First-principles data

formula & symmetry & functional & remark & energy of mixing from Si2Se and Si2S in the Cmcm structure [meV/atom] \\
\hline
Si4SeS & P-1 & DFT (LDA) & doubtful: it includes the strain energy of another functional's geometry & -1.978 \\